According to r2SCAN, cubic double perovskite Ba₂YRuO₆ has a ⟨q_Bader⟩(Ba) of 1.58 e, a ⟨q_Bader⟩(Y) of 2.19 e, a ⟨q_Bader⟩(Ru) of 2.15 e and a ⟨q_Bader⟩(O) of -1.25 e.
At the r2SCAN level, triclinic FeNi₃As₂ (space group P1̄, #2) shows a ⟨q_Bader⟩(Fe) of 0.42 e, a ⟨q_Bader⟩(Ni) of 0.11 e and a ⟨q_Bader⟩(As) of -0.38 e.
At the r2SCAN level, Sc2MoRu3 (space group Cmmm) shows a ⟨q_Bader⟩(Sc) of 1.52 e, a ⟨q_Bader⟩(Mo) of 0.62 e and a ⟨q_Bader⟩(Ru) of -1.22 e.
According to r2SCAN, orthorhombic Hf₃NiIr₂Ga₂Al (space group Amm2, #38) has a ⟨q_Bader⟩(Hf) of 1.70 e, a ⟨q_Bader⟩(Ni) of -1.59 e, a ⟨q_Bader⟩(Ir) of -2.35 e, a ⟨q_Bader⟩(Ga) of -0.15 e and a ⟨q_Bader⟩(Al) of 1.50 e.
At the r2SCAN+rVV10 level, monoclinic TlBr₂F (space group C2/m, #12) shows a ⟨q_Bader⟩(Tl) of 1.39 e, a ⟨q_Bader⟩(Br) of -0.35 e and a ⟨q_Bader⟩(F) of -0.69 e.
According to r2SCAN, monoclinic Y₆BiAs₂P₃ (space group C2/m, #12) has a ⟨q_Bader⟩(Y) of 1.82 e, a ⟨q_Bader⟩(Bi) of -1.56 e, a ⟨q_Bader⟩(As) of -1.83 e and a ⟨q_Bader⟩(P) of -1.90 e.
At the r2SCAN+U+rVV10 level, monoclinic CuSb₂F₈ (space group C2/m, #12) shows a ⟨q_Bader⟩(Cu) of 1.46 e, a ⟨q_Bader⟩(Sb) of 2.29 e and a ⟨q_Bader⟩(F) of -0.75 e.
At the r2SCAN+rVV10 level, orthorhombic Ba₄AgBi₈ (space group Pmm2, #25) shows a ⟨q_Bader⟩(Ba) of 1.23 e, a ⟨q_Bader⟩(Ag) of -0.30 e and a ⟨q_Bader⟩(Bi) of -0.58 e.